When non-crystalline S71Ge29 is calculated with r2SCAN+rVV10 (remark: a learned potential made the glass), the mass density (ρ) is 2.51 g/cm3. We ran r2SCAN+rVV10 on amorphous Ge34S36Te30 (remark: a learned potential made the glass) and found that its mass density (ρ) is 4.155 g/cm3, its E-modulus is 21.033 GPa, its average number of nearest neighbors per atom is 2.713, its bond length averaged over all bonds is 2.435 Å and its energy of formation ΔEf is -0.128 eV per atom. We ran r2SCAN on a-Co85Ta15 (remark: a learned potential made the glass) and found that its mass density (ρ) is 10.778 g/cm3, its average number of nearest neighbors per atom is 12.495, its bond length averaged over all bonds is 2.570 Å and its energy of formation ΔEf is 0.069 eV per atom. When a-Fe66B28C6 is calculated with r2SCAN (remark: a learned potential made the glass), the mass density (ρ) is 7.059 g/cm3, the average number of nearest neighbors per atom is 11.485, the bond length averaged over all bonds is 2.381 Å and the energy of formation ΔEf is 0.040 eV per atom. We ran r2SCAN on a-Zr67Ti33 (remark: a learned potential made the glass) and found that its mass density (ρ) is 5.991 g/cm3, its average number of nearest neighbors per atom is 12.193, its bond length averaged over all bonds is 3.106 Å and its energy of formation ΔEf is 0.136 eV per atom. We ran r2SCAN+rVV10 on non-crystalline HfO2-ZrO2-Y2O3 (41.8 mol% ZrO2 and 9.9 mol% Y2O3, balance HfO2) (remark: a learned potential made the glass) and found that its mass density (ρ) is 7.23 g/cm3. When non-crystalline ZnO-Al2O3-In2O3 (24.7 mol% Al2O3 and 12.3 mol% In2O3, balance ZnO) is calculated with r2SCAN+rVV10 (remark: a learned potential made the glass), the mass density (ρ) is 4.987 g/cm3, the E-modulus is 112.602 GPa, the mean cationic coordination number ⟨CN⟩ is 4.560, the bond length averaged over all bonds is 1.959 Å and the energy of formation ΔEf is -2.246 eV per atom. When non-crystalline HfO2-SrO-La2O3 (35.9 mol% SrO and 8.7 mol% La2O3, balance HfO2) is calculated with r2SCAN+rVV10 (remark: a learned potential made the glass), the mass density (ρ) is 7.101 g/cm3, the E-modulus is 84.412 GPa, the mean cationic coordination number ⟨CN⟩ is 6.239, the bond length averaged over all bonds is 2.314 Å and the energy of formation ΔEf is -3.597 eV per atom. We ran r2SCAN+rVV10 on non-crystalline Al2O3/ZrO2-doped HfO2 (6.4 mol% Al2O3 and 5.3 mol% ZrO2) (remark: a learned potential made the glass) and found that its mass density (ρ) is 8.817 g/cm3, its E-modulus is 156.665 GPa, its mean cationic coordination number ⟨CN⟩ is 6.279, its bond length averaged over all bonds is 2.082 Å and its energy of formation ΔEf is -3.674 eV per atom. When a-Fe65B24Ni11 is calculated with r2SCAN (remark: a learned potential made the glass), the mass density (ρ) is 7.402 g/cm3, the average number of nearest neighbors per atom is 12.07, the bond length averaged over all bonds is 2.435 Å and the energy of formation ΔEf is 0.002 eV per atom. When amorphous Zn50Ge28W17Al5 oxide is calculated with r2SCAN+rVV10 (remark: a learned potential made the glass), the mass density (ρ) is 5.31 g/cm3. We ran r2SCAN+rVV10 on non-crystalline Si0.93Ba0.07OxNy (N/(N+O) = 0.4) (remark: a learned potential made the glass) and found that its mass density (ρ) is 2.87 g/cm3. We ran r2SCAN+rVV10 on non-crystalline In2O3-SnO2-ZrO2 (37 mol% In2O3 and 20.5 mol% ZrO2, balance SnO2) (remark: a learned potential made the glass) and found that its mass density (ρ) is 6.54 g/cm3. We ran r2SCAN+rVV10 on non-crystalline La2O3-Sc2O3-TiO2-ZrO2 (25.2 mol% La2O3, 23 mol% ZrO2 and 18.7 mol% Sc2O3, balance TiO2) (remark: a learned potential made the glass) and found that its mass density (ρ) is 5.09 g/cm3. When non-crystalline Te52S35Ge13 is calculated with r2SCAN+rVV10 (remark: a learned potential made the glass), the mass density (ρ) is 4.525 g/cm3, the E-modulus is 18.364 GPa, the average number of nearest neighbors per atom is 2.363, the bond length averaged over all bonds is 2.511 Å and the energy of formation ΔEf is -0.027 eV per atom. When non-crystalline Se86Ge14 is calculated with r2SCAN+rVV10 (remark: a learned potential made the glass), the mass density (ρ) is 4.182 g/cm3, the E-modulus is 12.501 GPa, the average number of nearest neighbors per atom is 2.277, the bond length averaged over all bonds is 2.370 Å and the energy of formation ΔEf is -0.036 eV per atom. We ran r2SCAN+rVV10 on amorphous La54Y24Al22 oxide (remark: a learned potential made the glass) and found that its mass density (ρ) is 5.46 g/cm3. We ran r2SCAN+rVV10 on non-crystalline Se86P14 (remark: a learned potential made the glass) and found that its mass density (ρ) is 4.035 g/cm3, its E-modulus is 13.375 GPa, its average number of nearest neighbors per atom is 2.143, its bond length averaged over all bonds is 2.325 Å and its energy of formation ΔEf is 0.068 eV per atom. When non-crystalline Se73Te18Si9 is calculated with r2SCAN+rVV10 (remark: a learned potential made the glass), the mass density (ρ) is 4.379 g/cm3, the E-modulus is 14.177 GPa, the average number of nearest neighbors per atom is 2.240, the bond length averaged over all bonds is 2.425 Å and the energy of formation ΔEf is -0.034 eV per atom. When non-crystalline Si0.72Mg0.28OxNy (N/(N+O) = 0.41) is calculated with r2SCAN+rVV10 (remark: a learned potential made the glass), the mass density (ρ) is 2.848 g/cm3, the E-modulus is 146.417 GPa, the mean cationic coordination number ⟨CN⟩ is 4.211, the bond length averaged over all bonds is 1.804 Å and the energy of formation ΔEf is -2.162 eV per atom. When non-crystalline Al2O3-SiO2 (42.5 mol% SiO2, balance Al2O3) is calculated with r2SCAN+rVV10 (remark: a learned potential made the glass), the mass density (ρ) is 2.919 g/cm3, the E-modulus is 128.480 GPa, the mean cationic coordination number ⟨CN⟩ is 4.409, the bond length averaged over all bonds is 1.768 Å and the energy of formation ΔEf is -3.121 eV per atom. We ran r2SCAN+rVV10 on non-crystalline Te54As24In16Ge6 (remark: a learned potential made the glass) and found that its mass density (ρ) is 5.470 g/cm3, its E-modulus is 23.774 GPa, its average number of nearest neighbors per atom is 2.930, its bond length averaged over all bonds is 2.730 Å and its energy of formation ΔEf is -0.069 eV per atom. We ran r2SCAN+rVV10 on amorphous Si60Al18Zr13Mg9 oxide (remark: a learned potential made the glass) and found that its mass density (ρ) is 2.862 g/cm3, its E-modulus is 86.445 GPa, its mean cationic coordination number ⟨CN⟩ is 4.371, its bond length averaged over all bonds is 1.780 Å and its energy of formation ΔEf is -3.067 eV per atom. When amorphous Hf58Zr34Ti8 oxide is calculated with r2SCAN+rVV10 (remark: a learned potential made the glass), the mass density (ρ) is 7.551 g/cm3, the E-modulus is 136.486 GPa, the mean cationic coordination number ⟨CN⟩ is 6.280, the bond length averaged over all bonds is 2.095 Å and the energy of formation ΔEf is -3.664 eV per atom. We ran r2SCAN+rVV10 on non-crystalline Si0.74Al0.18Zr0.08OxNy (N/(N+O) = 0.74) (remark: a learned potential made the glass) and found that its mass density (ρ) is 3.217 g/cm3, its E-modulus is 198.720 GPa, its mean cationic coordination number ⟨CN⟩ is 4.157, its bond length averaged over all bonds is 1.793 Å and its energy of formation ΔEf is -1.600 eV per atom. When non-crystalline Si0.55Zr0.25Ti0.2O2 is calculated with r2SCAN+rVV10 (remark: a learned potential made the glass), the mass density (ρ) is 3.29 g/cm3. We ran r2SCAN on non-crystalline W50B37Si8Ta5 (remark: a learned potential made the glass) and found that its mass density (ρ) is 14.5 g/cm3. When non-crystalline Si0.78B0.22OxNy (N/(N+O) = 0.7) is calculated with r2SCAN+rVV10 (remark: a learned potential made the glass), the mass density (ρ) is 2.76 g/cm3. We ran r2SCAN+rVV10 on non-crystalline Se55Ge27As18 (remark: a learned potential made the glass) and found that its mass density (ρ) is 4.311 g/cm3, its E-modulus is 17.688 GPa, its average number of nearest neighbors per atom is 2.703, its bond length averaged over all bonds is 2.410 Å and its energy of formation ΔEf is -0.133 eV per atom. When non-crystalline Se78Ge14As8 is calculated with r2SCAN+rVV10 (remark: a learned potential made the glass), the mass density (ρ) is 4.180 g/cm3, the E-modulus is 12.996 GPa, the average number of nearest neighbors per atom is 2.370, the bond length averaged over all bonds is 2.383 Å and the energy of formation ΔEf is -0.067 eV per atom. We ran r2SCAN+rVV10 on non-crystalline Zn0.58In0.42O1.21 (remark: a learned potential made the glass) and found that its mass density (ρ) is 6.276 g/cm3, its E-modulus is 102.035 GPa, its mean cationic coordination number ⟨CN⟩ is 4.721, its bond length averaged over all bonds is 2.067 Å and its energy of formation ΔEf is -1.644 eV per atom. We ran r2SCAN+rVV10 on non-crystalline Y2O3/Al2O3-doped Ta2O5 (14 mol% Y2O3 and 6 mol% Al2O3) (remark: a learned potential made the glass) and found that its mass density (ρ) is 7.19 g/cm3.